Relaxed structures from a DFT study of Pt on Ge's site at the 90° Shockley partial in Ge (Fd-3m)

They can include metastable forms and reference structures, such as a clean host or a free molecule. Learned potentials proposed many of the starting structures, and made any amorphous part.

The defect in the dipole's cell (Ge575Pt, charge -2), relaxed in r2SCAN:
576
Lattice="19.6666 -19.7399 -0.006 21.9507 19.7399 -0.0039 0 0 16.0607" pbc="T T T"
Ge 17.24 -16.063 0.049
Ge 17.156 -13.592 0.022
Ge 24.103 -13.561 0.035
Ge 19.472 -12.761 0.022
Ge 26.371 -12.689 0.031
Ge 12.453 -10.297 0.022
Ge 7.8 -6.95 0.046
Ge 10.132 -6.045 0.042
Ge 39.453 -0.431 0.049
Ge 36.868 2.839 0.022
Ge 32.071 3.522 0.042
Ge 34.39 6.937 0.023
Ge 27.417 9.449 0
Ge 22.748 10.277 -0.006
Ge 29.756 10.287 0.028
Ge 15.826 12.703 0.036
Ge 22.711 12.74 0.025
Ge 18.096 13.559 0.026
Ge 25.024 13.562 0.036
Ge 21.932 -16.86 0.076
Ge 10.121 -3.521 0.063
Ge 5.274 -2.871 0.098
Ge 33.142 -2.86 0.119
Ge 9.04 3.03 0.112
Ge 4.535 3.726 0.088
Ge 32.054 6.045 0.064
Ge 17.997 16.009 0.065
Ge 24.918 16.023 0.07
Ge 20.257 16.865 0.057
Ge 4.936 -0.411 0.248
Ge 2.579 0.418 0.165
Ge 9.492 0.651 0.537
Ge 32.439 -0.485 0.608
Ge 11.865 0.668 1.491
Ge 30.204 -0.691 1.688
Ge 16.45 -0.417 1.776
Ge 18.811 0.408 1.847
Ge 29.776 -10.223 1.95
Ge 27.504 -6.214 1.944
Ge 27.547 -3.787 1.924
Ge 20.768 -3.708 1.922
Ge 13.731 -3.632 1.899
Ge 29.839 -3.075 1.925
Ge 16.134 -2.867 1.9
Ge 23.097 -2.868 1.923
Ge 23.347 -0.41 1.889
Ge 25.679 0.424 1.869
Ge 19.103 2.86 1.903
Ge 26.062 2.87 1.936
Ge 12.308 3.05 1.865
Ge 28.465 3.645 1.938
Ge 21.437 3.699 1.92
Ge 14.621 3.756 1.885
Ge 14.678 6.196 1.927
Ge 10.121 7.103 1.944
Ge 13.658 -13.603 2.035
Ge 20.647 -13.579 2.035
Ge 15.982 -12.758 2.028
Ge 22.941 -12.747 2.034
Ge 15.965 -10.283 1.999
Ge 22.905 -10.293 1.996
Ge 18.294 -9.464 1.992
Ge 25.194 -9.452 1.991
Ge 11.287 -9.429 2.032
Ge 32.086 -7.09 1.957
Ge 18.33 -6.997 1.956
Ge 25.21 -7.013 1.959
Ge 11.304 -6.918 2.038
Ge 20.659 -6.17 1.954
Ge 34.346 -6.217 2.036
Ge 13.662 -6.118 1.955
Ge 35.674 3.659 2.049
Ge 28.539 6.127 1.987
Ge 21.548 6.161 1.952
Ge 7.851 6.256 2.049
Ge 30.896 6.937 2.05
Ge 16.981 6.997 1.95
Ge 23.879 6.988 1.965
Ge 16.998 9.442 1.988
Ge 30.912 9.439 2.049
Ge 23.912 9.454 1.996
Ge 12.434 10.238 1.958
Ge 19.292 10.278 1.993
Ge 26.241 10.274 2.01
Ge 19.25 12.733 2.024
Ge 26.216 12.748 2.038
Ge 21.54 13.571 2.031
Ge 18.451 -16.866 2.058
Ge 20.747 -16.037 2.07
Ge 6.59 -6.147 2.058
Ge 34.262 -3.777 2.079
Ge 6.51 -3.672 2.09
Ge 36.497 -2.887 2.069
Ge 8.829 -2.77 2.108
Ge 1.408 -0.425 2.128
Ge 36.066 -0.439 2.148
Ge 40.634 0.401 2.066
Ge 33.349 2.78 2.104
Ge 5.689 2.895 2.104
Ge 7.91 3.825 2.107
Ge 21.429 16.032 2.061
Ge 23.722 16.855 2.077
Ge 6.059 0.444 2.271
Ge 8.436 -0.326 2.471
Ge 33.691 0.337 2.49
Ge 12.933 -0.311 3.576
Ge 29.208 0.311 3.711
Ge 26.831 -0.421 3.834
Ge 15.331 0.425 3.758
Ge 30.937 -3.921 3.938
Ge 17.279 -3.704 3.917
Ge 24.209 -3.695 3.937
Ge 19.638 -2.88 3.926
Ge 26.523 -2.874 3.923
Ge 12.561 -2.761 3.896
Ge 19.91 -0.424 3.876
Ge 22.253 0.423 3.9
Ge 29.631 2.766 3.937
Ge 15.671 2.872 3.886
Ge 22.562 2.876 3.933
Ge 17.991 3.692 3.914
Ge 24.921 3.704 3.945
Ge 11.259 3.934 3.898
Ge 11.264 6.336 3.939
Ge 13.579 7.038 3.942
Ge 17.177 -13.568 4.04
Ge 24.102 -13.563 4.047
Ge 19.489 -12.745 4.039
Ge 26.369 -12.692 4.045
Ge 12.451 -10.293 4.038
Ge 19.459 -10.282 4.004
Ge 26.338 -10.259 4.002
Ge 14.79 -9.457 4.005
Ge 21.769 -9.453 4
Ge 28.628 -9.445 3.961
Ge 14.822 -6.971 3.968
Ge 21.801 -6.993 3.968
Ge 28.63 -7.028 3.953
Ge 30.946 -6.321 3.957
Ge 17.176 -6.171 3.959
Ge 24.11 -6.154 3.964
Ge 18.095 6.15 3.952
Ge 25.029 6.17 3.977
Ge 34.402 6.941 4.043
Ge 20.407 6.985 3.963
Ge 27.381 6.975 3.993
Ge 20.438 9.445 3.994
Ge 13.581 9.456 3.966
Ge 27.414 9.458 4.021
Ge 15.869 10.275 3.998
Ge 22.749 10.277 4.005
Ge 15.83 12.713 4.038
Ge 22.714 12.741 4.031
Ge 18.102 13.569 4.034
Ge 25.025 13.564 4.046
Ge 21.93 -16.86 4.081
Ge 17.277 -16.031 4.067
Ge 7.798 -6.939 4.067
Ge 10.132 -6.042 4.057
Ge 10.122 -3.519 4.079
Ge 33.157 -3.002 4.128
Ge 5.278 -2.869 4.105
Ge 39.599 -0.416 4.127
Ge 2.571 0.417 4.135
Ge 37.232 0.41 4.122
Ge 36.916 2.876 4.065
Ge 9.041 3.029 4.126
Ge 32.082 3.522 4.088
Ge 4.534 3.724 4.097
Ge 32.064 6.046 4.064
Ge 29.751 10.301 4.051
Ge 17.996 16.023 4.068
Ge 24.923 16.026 4.076
Ge 20.268 16.863 4.078
Ge 4.931 -0.41 4.235
Ge 32.707 -0.628 4.601
Ge 9.491 0.651 4.552
Ge 11.863 0.668 5.507
Ge 30.344 -0.648 5.608
Ge 16.443 -0.416 5.797
Ge 20.775 -3.703 5.94
Ge 27.593 -3.744 5.934
Ge 13.728 -3.631 5.915
Ge 29.906 -3.035 5.931
Ge 16.13 -2.866 5.918
Ge 23.107 -2.862 5.942
Ge 23.396 -0.408 5.896
Ge 18.802 0.411 5.876
Ge 25.755 0.417 5.867
Ge 19.098 2.863 5.923
Ge 26.079 2.868 5.946
Ge 12.306 3.05 5.882
Ge 21.433 3.701 5.942
Ge 14.62 3.757 5.903
Ge 14.678 6.197 5.947
Ge 15.995 -12.75 6.046
Ge 22.958 -12.731 6.049
Ge 15.97 -10.277 6.017
Ge 22.92 -10.276 6.012
Ge 29.778 -10.223 5.966
Ge 18.3 -9.458 6.008
Ge 11.289 -9.426 6.05
Ge 25.211 -9.433 6.006
Ge 32.09 -7.085 5.972
Ge 18.335 -6.992 5.973
Ge 25.233 -6.988 5.975
Ge 20.664 -6.166 5.971
Ge 27.533 -6.183 5.959
Ge 13.662 -6.117 5.971
Ge 28.485 3.636 5.956
Ge 28.546 6.121 5.995
Ge 21.545 6.162 5.97
Ge 16.981 6.996 5.962
Ge 23.875 6.992 5.986
Ge 10.121 7.103 5.959
Ge 17.003 9.441 5.996
Ge 23.909 9.458 6.013
Ge 12.435 10.241 5.974
Ge 19.297 10.277 6.003
Ge 26.238 10.279 6.03
Ge 19.261 12.732 6.029
Ge 21.554 13.563 6.043
Ge 18.486 -16.847 6.077
Ge 20.774 -16.018 6.084
Ge 13.668 -13.59 6.06
Ge 20.666 -13.561 6.051
Ge 11.303 -6.915 6.053
Ge 34.364 -6.238 6.055
Ge 6.584 -6.138 6.074
Ge 34.299 -3.805 6.114
Ge 6.506 -3.665 6.106
Ge 36.529 -2.889 6.085
Ge 8.826 -2.767 6.122
Ge 1.503 -0.42 6.147
Ge 40.79 0.432 6.092
Ge 33.385 2.77 6.131
Ge 5.685 2.895 6.116
Ge 35.704 3.675 6.076
Ge 7.907 3.825 6.12
Ge 7.85 6.257 6.064
Ge 30.907 6.922 6.063
Ge 30.917 9.432 6.056
Ge 26.213 12.753 6.054
Ge 21.45 16.019 6.07
Ge 23.739 16.853 6.089
Ge 36.175 -0.43 6.19
Ge 6.044 0.442 6.276
Ge 8.425 -0.324 6.48
Ge 33.792 0.327 6.524
Ge 12.923 -0.312 7.593
Ge 29.335 0.32 7.714
Ge 26.92 -0.412 7.839
Ge 15.319 0.424 7.775
Ge 17.282 -3.7 7.932
Ge 24.234 -3.684 7.95
Ge 19.643 -2.876 7.942
Ge 26.556 -2.857 7.94
Ge 12.556 -2.762 7.913
Ge 19.936 -0.422 7.888
Ge 22.295 0.42 7.912
Ge 15.668 2.87 7.902
Ge 22.574 2.876 7.947
Ge 17.986 3.696 7.931
Ge 11.256 3.936 7.914
Ge 19.47 -10.271 8.021
Ge 26.346 -10.25 8.018
Ge 14.796 -9.45 8.022
Ge 21.781 -9.443 8.016
Ge 28.636 -9.434 7.977
Ge 14.825 -6.966 7.984
Ge 21.815 -6.983 7.983
Ge 28.643 -7.015 7.97
Ge 30.958 -6.305 7.973
Ge 17.179 -6.166 7.975
Ge 24.126 -6.142 7.98
Ge 30.967 -3.902 7.96
Ge 29.67 2.779 7.956
Ge 24.937 3.697 7.962
Ge 18.091 6.156 7.97
Ge 25.034 6.165 7.99
Ge 11.262 6.338 7.956
Ge 13.576 7.045 7.96
Ge 20.405 6.986 7.978
Ge 27.388 6.964 8.009
Ge 20.438 9.443 8.006
Ge 13.579 9.467 7.986
Ge 27.415 9.451 8.034
Ge 15.877 10.261 8.011
Ge 22.748 10.277 8.023
Ge 18.122 13.554 8.042
Ge 21.94 -16.854 8.102
Ge 17.306 -16.012 8.084
Ge 17.196 -13.552 8.058
Ge 24.108 -13.556 8.064
Ge 19.505 -12.732 8.054
Ge 26.375 -12.685 8.061
Ge 12.457 -10.285 8.056
Ge 7.795 -6.94 8.076
Ge 10.129 -6.04 8.072
Ge 10.117 -3.517 8.094
Ge 5.278 -2.866 8.126
Ge 39.727 -0.414 8.1
Ge 37.421 0.442 8.072
Ge 36.957 2.886 8.083
Ge 9.036 3.032 8.142
Ge 32.117 3.53 8.111
Ge 4.541 3.73 8.116
Ge 32.081 6.052 8.082
Ge 34.416 6.951 8.067
Ge 29.751 10.297 8.06
Ge 15.852 12.692 8.052
Ge 22.716 12.739 8.051
Ge 25.026 13.564 8.065
Ge 18.031 16.004 8.073
Ge 24.925 16.026 8.096
Ge 20.298 16.856 8.081
Ge 33.201 -3.025 8.158
Ge 2.604 0.425 8.174
Ge 4.95 -0.406 8.266
Ge 32.791 -0.649 8.638
Ge 9.477 0.652 8.568
Ge 11.853 0.666 9.523
Ge 30.438 -0.618 9.663
Ge 16.444 -0.416 9.806
Ge 13.727 -3.631 9.93
Ge 29.936 -2.997 9.948
Ge 16.13 -2.866 9.931
Ge 23.446 -0.408 9.909
Ge 18.804 0.411 9.878
Ge 25.831 0.407 9.894
Ge 19.101 2.864 9.934
Ge 12.303 3.048 9.897
Ge 14.616 3.755 9.917
Ge 15.979 -10.267 10.033
Ge 22.926 -10.271 10.029
Ge 29.783 -10.212 9.983
Ge 18.306 -9.45 10.023
Ge 25.217 -9.424 10.022
Ge 32.097 -7.054 9.999
Ge 18.341 -6.986 9.987
Ge 25.246 -6.978 9.992
Ge 20.671 -6.16 9.985
Ge 27.548 -6.166 9.976
Ge 13.662 -6.116 9.987
Ge 20.786 -3.698 9.951
Ge 27.62 -3.726 9.955
Ge 23.122 -2.857 9.954
Ge 26.101 2.862 9.961
Ge 28.508 3.616 9.987
Ge 21.436 3.703 9.953
Ge 28.555 6.108 10.011
Ge 14.676 6.195 9.961
Ge 21.546 6.165 9.985
Ge 16.978 6.999 9.983
Ge 23.878 6.989 10
Ge 10.123 7.111 9.976
Ge 16.999 9.445 10.022
Ge 23.91 9.456 10.029
Ge 12.435 10.265 9.994
Ge 19.298 10.267 10.017
Ge 26.24 10.275 10.044
Ge 19.265 12.716 10.044
Ge 18.489 -16.85 10.102
Ge 20.777 -16.017 10.105
Ge 13.69 -13.58 10.078
Ge 20.667 -13.56 10.07
Ge 16.009 -12.738 10.062
Ge 22.96 -12.727 10.067
Ge 11.288 -9.423 10.065
Ge 11.302 -6.913 10.067
Ge 34.389 -6.255 10.064
Ge 6.586 -6.143 10.091
Ge 34.344 -3.834 10.137
Ge 6.505 -3.668 10.124
Ge 36.568 -2.897 10.07
Ge 8.824 -2.768 10.141
Ge 36.404 -0.417 10.075
Ge 40.795 0.428 10.129
Ge 5.687 2.898 10.137
Ge 35.732 3.688 10.097
Ge 7.909 3.829 10.139
Ge 7.853 6.262 10.081
Ge 30.907 6.93 10.074
Ge 30.917 9.436 10.065
Ge 26.213 12.75 10.071
Ge 21.553 13.562 10.062
Ge 21.45 16.019 10.092
Ge 23.739 16.854 10.109
Ge 1.506 -0.418 10.175
Ge 33.425 2.789 10.151
Ge 6.045 0.445 10.31
Ge 34.116 0.387 10.357
Ge 8.425 -0.325 10.506
Ge 12.925 -0.312 11.607
Ge 29.47 0.281 11.842
Ge 15.324 0.424 11.787
Ge 17.284 -3.7 11.944
Ge 12.557 -2.762 11.928
Ge 19.93 -0.422 11.887
Ge 26.998 -0.422 11.881
Ge 22.285 0.42 11.9
Ge 15.669 2.87 11.915
Ge 17.988 3.694 11.944
Ge 11.256 3.935 11.93
Ge 19.466 -10.277 12.036
Ge 26.358 -10.233 12.034
Ge 14.795 -9.451 12.036
Ge 21.777 -9.446 12.031
Ge 28.651 -9.402 11.992
Ge 14.826 -6.967 11.998
Ge 21.814 -6.985 11.997
Ge 28.674 -6.971 11.988
Ge 17.179 -6.167 11.988
Ge 30.988 -6.204 11.993
Ge 24.125 -6.144 11.995
Ge 31.02 -3.767 12.005
Ge 24.24 -3.684 11.963
Ge 19.644 -2.876 11.95
Ge 26.564 -2.857 11.961
Ge 29.708 2.76 11.984
Ge 22.575 2.875 11.955
Ge 24.939 3.694 11.969
Ge 18.092 6.154 11.984
Ge 25.037 6.162 12.002
Ge 11.262 6.337 11.97
Ge 13.577 7.042 11.973
Ge 20.406 6.988 11.996
Ge 27.394 6.959 12.022
Ge 20.436 9.448 12.029
Ge 27.417 9.447 12.047
Ge 13.579 9.463 11.997
Ge 15.87 10.273 12.038
Ge 22.748 10.277 12.039
Ge 21.936 -16.855 12.125
Ge 17.288 -16.028 12.103
Ge 17.186 -13.565 12.077
Ge 24.111 -13.551 12.081
Ge 19.496 -12.739 12.072
Ge 26.379 -12.673 12.077
Ge 12.458 -10.285 12.067
Ge 7.797 -6.946 12.093
Ge 10.13 -6.043 12.089
Ge 10.118 -3.519 12.11
Ge 5.275 -2.869 12.145
Ge 33.294 -2.908 12.141
Ge 39.711 -0.423 12.138
Ge 37.396 0.398 12.13
Ge 36.943 2.854 12.115
Ge 4.54 3.733 12.135
Ge 32.082 6.046 12.073
Ge 34.407 6.954 12.073
Ge 29.754 10.291 12.076
Ge 15.836 12.708 12.093
Ge 22.712 12.739 12.07
Ge 18.12 13.535 12.051
Ge 25.024 13.564 12.083
Ge 18.025 15.972 12.076
Ge 24.92 16.026 12.117
Ge 20.286 16.848 12.103
Ge 2.58 0.42 12.214
Ge 9.038 3.03 12.159
Ge 32.131 3.53 12.159
Ge 4.935 -0.409 12.294
Ge 33.699 -0.501 12.588
Ge 9.484 0.651 12.586
Ge 11.859 0.667 13.539
Ge 16.448 -0.417 13.818
Ge 13.73 -3.631 13.944
Ge 16.133 -2.866 13.945
Ge 35.998 -0.582 13.875
Ge 23.404 -0.412 13.9
Ge 18.809 0.41 13.888
Ge 25.766 0.404 13.866
Ge 19.102 2.862 13.947
Ge 12.306 3.049 13.912
Ge 14.619 3.755 13.931
Ge 15.964 -10.29 14.047
Ge 22.916 -10.282 14.043
Ge 29.776 -10.218 13.995
Ge 18.292 -9.464 14.037
Ge 25.207 -9.436 14.037
Ge 32.081 -7.07 14
Ge 18.333 -6.997 14.001
Ge 25.232 -6.994 14.007
Ge 20.662 -6.168 13.997
Ge 27.529 -6.18 13.994
Ge 13.662 -6.117 14.001
Ge 20.777 -3.705 13.961
Ge 27.6 -3.748 13.977
Ge 29.898 -3.002 14.015
Ge 23.109 -2.864 13.962
Ge 30.373 -0.616 13.951
Ge 26.092 2.856 13.97
Ge 28.502 3.612 13.99
Ge 21.437 3.7 13.964
Ge 28.559 6.103 14.023
Ge 14.678 6.195 13.974
Ge 21.548 6.163 13.999
Ge 16.98 6.996 13.997
Ge 23.879 6.988 14.012
Ge 10.119 7.107 13.988
Ge 16.999 9.442 14.037
Ge 23.91 9.455 14.044
Ge 12.428 10.253 13.999
Ge 19.293 10.279 14.041
Ge 18.471 -16.862 14.119
Ge 20.762 -16.027 14.124
Ge 13.643 -13.631 14.08
Ge 20.658 -13.571 14.085
Ge 15.968 -12.768 14.074
Ge 22.95 -12.737 14.083
Ge 11.288 -9.428 14.079
Ge 11.304 -6.918 14.082
Ge 34.346 -6.224 14.103
Ge 6.587 -6.146 14.106
Ge 6.506 -3.671 14.14
Ge 36.559 -2.961 14.079
Ge 35.62 3.618 14.088
Ge 7.85 6.259 14.095
Ge 30.917 6.915 14.086
Ge 30.919 9.422 14.08
Ge 26.241 10.274 14.057
Ge 19.252 12.734 14.074
Ge 26.213 12.748 14.085
Ge 21.546 13.563 14.082
Ge 21.435 16.019 14.114
Ge 23.726 16.851 14.131
Ge 34.289 -3.791 14.178
Ge 8.825 -2.769 14.157
Ge 1.463 -0.424 14.218
Ge 40.727 0.412 14.183
Ge 33.32 2.602 14.179
Ge 5.687 2.896 14.153
Ge 7.908 3.827 14.154
Ge 6.046 0.443 14.326
Pt 32.505 0.35 14.42
Ge 8.427 -0.326 14.521
Ge 12.932 -0.313 15.621
Ge 29.088 0.3 15.837
Ge 15.33 0.423 15.801
Ge 12.56 -2.763 15.942
Ge 19.928 -0.424 15.904
Ge 26.751 -0.428 15.92
Ge 22.281 0.419 15.916
Ge 15.671 2.87 15.93
Ge 11.258 3.936 15.944
Ge 19.45 -10.295 16.049
Ge 26.341 -10.255 16.049
Ge 14.789 -9.456 16.049
Ge 21.761 -9.463 16.044
Ge 28.632 -9.436 16.007
Ge 14.824 -6.97 16.013
Ge 21.795 -7.002 16.011
Ge 28.638 -7.017 16.002
Ge 30.953 -6.302 16.009
Ge 17.177 -6.169 16.003
Ge 24.103 -6.163 16.007
Ge 30.969 -3.9 16.01
Ge 17.283 -3.702 15.959
Ge 24.203 -3.707 15.979
Ge 19.643 -2.879 15.965
Ge 26.51 -2.882 15.972
Ge 36.988 0.348 16.029
Ge 29.629 2.739 16.015
Ge 22.57 2.874 15.969
Ge 17.991 3.692 15.959
Ge 24.932 3.695 15.977
Ge 18.094 6.152 15.999
Ge 25.037 6.163 16.015
Ge 11.262 6.338 15.983
Ge 13.576 7.042 15.985
Ge 20.407 6.987 16.01
Ge 27.392 6.963 16.029
Ge 20.436 9.448 16.043
Ge 13.575 9.462 16.006
Ge 15.866 10.269 16.049
